Calculated properties

1. FePdSb2Ti2 (I-42d): r²SCAN log moment slope with log volume 15.3, hydrostatic bulk modulus 106 GPa
2. YbRh (Pm-3m): r²SCAN log moment slope with log volume -0.20, hydrostatic bulk modulus 108 GPa
3. AuFe2Pd6 (C2/m): r²SCAN log moment slope with log volume 0.11, hydrostatic bulk modulus 178 GPa
4. RhS4V2 (C2/m): r²SCAN log moment slope with log volume 1.49, hydrostatic bulk modulus 94.7 GPa
5. La6O12Sn (P-1): r²SCAN log moment slope with log volume 0.60, hydrostatic bulk modulus 128 GPa
6. Al2FeHf6 (P-62m): r²SCAN log moment slope with log volume 4.35, hydrostatic bulk modulus 116 GPa
7. Zr4C2Te (R-3m): r²SCAN log moment slope with log volume -0.56, hydrostatic bulk modulus 134 GPa
8. La6ZnIn (I4/mmm): r²SCAN log moment slope with log volume 1.40, hydrostatic bulk modulus 32.8 GPa
9. 4H-barium ruthenate: r²SCAN log moment slope with log volume 3.24, hydrostatic bulk modulus 107 GPa
10. Pd3Zr5 (Pmmm): r²SCAN log moment slope with log volume 0.44, hydrostatic bulk modulus 130 GPa
11. europium oxyiodide (P4/nmm): r²SCAN+rVV10 log moment slope with log volume 0.05, hydrostatic bulk modulus 24.5 GPa
12. SmMn6Sn6 (P6/mmm): r²SCAN (remark: 4f moments left out) log moment slope with log volume 0.65, hydrostatic bulk modulus 59.9 GPa
13. Fe3Pd5 (P4/mmm): r²SCAN log moment slope with log volume 0.29, hydrostatic bulk modulus 176 GPa
14. Fe5Al6 (Immm): r²SCAN log moment slope with log volume 1.14, hydrostatic bulk modulus 127 GPa
15. Cu3ScZr2 (P4/mmm): r²SCAN log moment slope with log volume 0.21, hydrostatic bulk modulus 113 GPa
16. ScNiRuSn (F-43m): r²SCAN log moment slope with log volume 2.11, hydrostatic bulk modulus 155 GPa